Computed values

ScSiSe3, substitutional Tl on the Si site (Tl_Si) in a sheet, 1 in every 8 substituted / HSE06 / ionization potential 6.19 eV